With GLLB-SC, we obtain for Ba2ZnO3 in Immm (remark: doubtful) a harmonic mean of the directional hole effective masses of 1.728 m₀.

Calculations on trigonal Ti2N2Se in P-3m1 with DFT (r2SCAN) yield a stiffness matrix element C33 of 257.8 GPa, a stiffness matrix element C44 of 84.44 GPa, a Poisson's ratio from the Hill-averaged bulk and shear moduli of 0.300, a longitudinal acoustic velocity (polycrystalline average) of 7.097 km/s, a S-wave velocity of the polycrystalline material of 3.792 km/s and a Debye temperature from elastic constants of 538.6 K.

With PET-OMat-S (machine-learned potential), we obtain for trigonal dicesium hexachloroplutonate in P-3m1 a lowest optical-branch frequency at the BZ center (negative for an imaginary mode) of 30.95 1/cm.

Calculations on monoclinic Zr5NbC5 in C2/m (-0.75% uniaxial strain along [001]) with HSEsol yield an atomic volume of 13 Å^3/atom.

Calculations on hexagonal RhCu7 in P-6m2 with DFT (LDA) yield a density of states within about 0.2 eV of the Fermi energy of 0.406 states/eV per atom.

With HSE12, we obtain for monoclinic Si5Ge6C in Pm an atomic volume of 20 Å^3/atom.

Calculations on cubic Cs2CuRhF6 in Fm-3m with DD-r²SCANH yield a calculated smallest valence-to-conduction band gap at the same k-point of 3.119 eV and a median optical transition energy E_med of 3.882 eV.

Calculations on orthorhombic Pt5Ag3 in Amm2 (-0.5% biaxial strain in the (001) plane) with DFT (PBEsol) yield a density of states within about 0.2 eV of the Fermi energy of 0.791 states/eV per atom, an E_strain of 0.765 meV per atom and a mean biaxial stress (tension positive) of -1.641 GPa.

Calculations on orthorhombic MgVO3 in Cmcm (+0.8% biaxial strain in the (100) plane) with DFT (LDA) yield a largest atomic spin magnetic moment of 0.974 μ_B.

Calculations on triclinic C8H26Al2N4 in P-1 (at 1.5 GPa) with GW (G₀W₀@r²SCAN) yield a calculated smallest valence-to-conduction band gap at the same k-point of 6.410 eV.

With optPBE-vdW, we obtain for BaIn6Si2 in P4/mmm a formation enthalpy of -0.1 eV atom⁻¹.

With DD-RSH-CAM, we obtain for cubic LiCoC4O4 in P-43m (at 2 GPa) a calculated bandgap of 7.5 eV.

Calculations on tetragonal Ir8Ag in I4/mmm with SevenNet-0 (machine-learned potential) (remark: doubtful: it relaxed to a cell whose proportions differ from the given one's by over 8%) yield an atomic volume of 15 Å^3/atom.

Calculations on In4SnC2Se in P-6m2 with DFT (r2SCAN) yield a lattice parameter along the a axis of 3.585 Å, a c-axis lattice parameter of 13.74 Å, a theoretical density of 7.395 g/cm3 and an avg. NN distance rNN of 2.559 Å.

When CuI (F-43m) is measured, the band gap is 3.12 eV (zincblende, direct, T up to about 10 K). Calculations on γ-CuI in F-43m with PBE0 yield a calculated bandgap of 2.7 eV.

Calculations on monoclinic ScGaN2 in Cm (on the lattice of ScAlN2) with DFT (LDA) yield a harmonic mean of the directional hole effective masses of 0.337 m₀.